monoclinic ordered In₀.₇₅Sc₀.₂₅N (Pm) was studied in HSE06, where its calculated band gap equals 1.7 eV.

Within WC, trigonal ordered Ge₁.₅Si₁.₅C (P3m1) is found to have a calculated band gap of 0.0 eV.

Within revPBE, Li2IrOsO6 (R-3) (-3% biaxial strain in the (0001) plane) is found to have a calculated band gap of 0.0 eV.

orthorhombic FePt₂Cu (Pmmm) (+2% [010] uniaxial strain, lateral dimensions fixed) was studied in PBEsol, where its calculated band gap equals 0.0 eV.